DFT results

Within r²SCAN+rVV10 with HSE06 band edges, F-43m LiAlSi(110) on Pn-3m Cu2O(110) is found to have a ΔEv (LiAlSi relative to Cu2O) of 0.75 eV and a ΔEc (LiAlSi relative to Cu2O) of -0.74 eV. Within r²SCAN+rVV10 with HSE06 band edges, a film of hexagonal CdS (10-10) on SnF4 (001) is found to have a ΔEv (CdS relative to SnF4) of 5.00 eV and a ΔEc (CdS relative to SnF4) of 1.65 eV. Within r²SCAN+rVV10 with HSE06 band edges, a film of Sr2GeSe4 (010) on Ta3N5 (001) is found to have a ΔEv (Sr2GeSe4 relative to Ta3N5) of -0.30 eV and a ΔEc (Sr2GeSe4 relative to Ta3N5) of 0.10 eV. Within r²SCAN+rVV10 with HSE06 band edges, a film of NdOCl (001) on CdZnTe2 (001) [zincblende (100)] (remark: 4f levels left out) is found to have a ΔEv (NdOCl relative to CdZnTe2) of -3.06 eV and a ΔEc (NdOCl relative to CdZnTe2) of 1.35 eV. Within r²SCAN+rVV10 with HSE06 band edges, a film of monoclinic BiVO4 (11-1) on MgAl2C2 (10-11) is found to have a ΔEv (BiVO4 relative to MgAl2C2) of -2.38 eV and a ΔEc (BiVO4 relative to MgAl2C2) of -1.77 eV. Within r²SCAN+rVV10 with HSE06 band edges, a film of SrAgP (10-12) on Rb2CaH4 (001) is found to have a ΔEv (SrAgP relative to Rb2CaH4) of 3.60 eV and a ΔEc (SrAgP relative to Rb2CaH4) of 0.12 eV. a film of AlInAs2 (100) [zincblende (110)] on InGaP2 (100) [zincblende (110)] was studied in r²SCAN+rVV10 with dielectric-dependent hybrid r²SCAN band edges (remark: not checked against measurements), where its ΔEv (AlInAs2 relative to InGaP2) equals 0.25 eV and its ΔEc (AlInAs2 relative to InGaP2) equals -0.05 eV. Within r²SCAN+rVV10 with HSE06 band edges, a film of ScF3 (100) on CoO (100) is found to have a ΔEv (ScF3 relative to CoO) of -6.02 eV and a ΔEc (ScF3 relative to CoO) of -0.84 eV. a film of KBr (100) on Ag2BaSnSe4 (001) was studied in r²SCAN+rVV10 with HSE06 band edges, where its ΔEv (KBr relative to Ag2BaSnSe4) equals -2.64 eV and its ΔEc (KBr relative to Ag2BaSnSe4) equals 2.00 eV. a film of NbRuSb (110) on CdZnTe2 (100) [zincblende (110)] was studied in r²SCAN+rVV10 with HSE06 band edges, where its ΔEv (NbRuSb relative to CdZnTe2) equals 0.72 eV and its ΔEc (NbRuSb relative to CdZnTe2) equals 0.18 eV. I-42d CuInS2(101) on I-42d ZnSnP2(101), fit 2 was studied in r²SCAN+rVV10 with dielectric-dependent hybrid r²SCAN band edges (remark: this method missed its lab check), where its ΔEv (CuInS2 relative to ZnSnP2) equals -0.33 eV and its ΔEc (CuInS2 relative to ZnSnP2) equals -0.96 eV. R3m BaTiO3(11-20) on Pmc21 ScAlN2(110) [wurtzite (10-10)] was studied in r²SCAN+rVV10 with HSE06 band edges, where its ΔEv (BaTiO3 relative to ScAlN2) equals -1.89 eV and its ΔEc (BaTiO3 relative to ScAlN2) equals -2.44 eV.